[r²SCAN+rVV10] I41/amd In2S3(001) on Pnma Cs2S(100): work of separation = 0.50 J/m², shortest distance across = 2.43 Å, interface dipole = 2.02 eV
[r²SCAN+rVV10 with HSE06 band edges] Pbcn W2C(010) on Pnma GdGaO3(110) (remark: this method failed a lab check: a barrier's change between two metals on one substrate; 4f levels left out): electron barrier = 1.76 eV, hole barrier = 4.07 eV
[r²SCAN+rVV10 with HSE06 band edges] As₂S₃(010)/Ba₃W₂O₉(01-12) heterojunction: valence offset (film less substrate) = 0.74 eV, conduction offset (film less substrate) = -1.48 eV
[r²SCAN with HSE06 band edges] Ag₃Ru on amorphous ZrO₂ (remark: a learned potential made the glass; doubtful): hole barrier = 3.736 eV
[HSE06 + SOC] In0.9375Ga0.0625As0.25P0.75/In0.875Al0.125As0.6875P0.3125 on InP(001): electron barrier from the first layer into the second = -0.035 eV, hole barrier from the first layer into the second = -0.183 eV, theoretical first layer's gap = 1.113 eV, theoretical second layer's gap = 0.894 eV
[r2SCAN meta-GGA] In₂AsP(001) covered by TaNi₃: interface energy = 0.63 J/m²
[r2SCAN meta-GGA] Se_(Ge,Si) at the PtSi(110)/Si₀.₅Ge₀.₅(111) interface, incorporated dose: 1.25x10^14 at/cm2 (remark: the reference site may not be converged; an idealized interface; this method failed its lab check): segregation energy (from the interior of Si0.5Ge0.5) = -1.74 eV, segregation energy (from the interior of PtSi) = -2.39 eV, partition energy (inside PtSi less inside Si0.5Ge0.5) = 0.65 eV
[r²SCAN+rVV10 with HSE06 band edges] Cmcm Y3Ge4(001) on P63/mmc WS2(0001) (remark: this method failed a lab check: a barrier's change between two metals on one substrate): electron barrier = 0.37 eV, hole barrier = 1.14 eV
[r²SCAN with HSE06 band edges] BiNi on amorphous ZrO₂ (remark: a learned potential made the glass; doubtful): hole barrier = 3.678 eV
[r²SCAN+rVV10 with HSE06 band edges] I4/mcm Nb5Si3(100) on I4/mmm Ba4As2O(001) (remark: this method failed a lab check: a barrier's change between two metals on one substrate): electron barrier = 0.58 eV, hole barrier = 0.55 eV
[r²SCAN+rVV10 with HSE06 band edges] AgCl(100)/cubic GeTe(100) heterojunction: valence offset (film less substrate) = -1.64 eV, conduction offset (film less substrate) = 0.43 eV
[dielectric-dependent PBE0] Ge–amorphous Sc₂Si₂O₇ interface (remark: a learned potential made the glass; this method failed its lab check): theoretical insulator gap = 7.461 eV
[r²SCAN with HSE06 band edges] CdZnTe₂(110) covered by La (remark: this method failed a lab check: a barrier's change between two contacts on one III–V crystal; this method failed a lab check: a barrier's change between two nitrides or other such compounds on Si or Ge): electron barrier = 0.03 eV, hole barrier = 1.44 eV
[r²SCAN+rVV10 with HSE06 band edges] Cr(110) coating on MgWO₄(−111) (wolframite type): electron barrier = 0.73 eV
[r²SCAN+rVV10] SnSe(010) (Cmcm)/TiPtGe(100) interface: work of separation = 1.38 J/m², shortest distance across = 2.68 Å, interface dipole = -0.53 eV
[r²SCAN+rVV10] TbTe(100)/K₂MgH₄(001) interface (remark: this method failed a lab check: work of separation): work of separation = 0.36 J/m²
[a dielectric-dependent hybrid + SOC] junction between β-Ga₂O₃ and β-Al₀.₇₅In₀.₂₅GaO₃, coherently strained to (001)-oriented β-AlGaO₃: electron barrier from the first layer into the second = 0.404 eV, theoretical first layer's gap = 5.256 eV, theoretical second layer's gap = 5.632 eV
[r2SCAN meta-GGA] crystalline TaTiN2 on amorphous HfSiO4 (remark: a learned potential made the glass; this method failed its lab check): effective work function = 5.323 eV
[r²SCAN+rVV10] CoSi₂(111)/SnSe₂(0001) interface (remark: this method failed a lab check: work of separation): work of separation = 1.21 J/m²
[r²SCAN with HSE06 band edges] CrP2 on β-Ga2O3(001) (remark: this method failed its lab check): electron barrier = 0.05 eV, hole barrier = 4.14 eV
[r²SCAN+rVV10] PdCu₃(110)/GdAlO₃(100) interface: shortest distance across = 1.88 Å, interface dipole = 0.01 eV
[r²SCAN with HSE06 band edges] Cr₃Ta on amorphous SiO₂ (remark: a learned potential made the glass; doubtful): hole barrier = 5.278 eV
[r²SCAN+rVV10] Tl(0001) on SrO(001) (rock salt structure) (remark: this method failed a lab check: a work of adhesion's change between two substrates): work of separation = 0.56 J/m², work of adhesion (at most twice the metal's surface energy) = 0.56 J/m², contact angle = 79 degrees
[dielectric-dependent PBE0] 4H-SiC–amorphous Ga₀.₇La₀.₃O₁.₅ interface (remark: a learned potential made the glass): theoretical insulator gap = 5.065 eV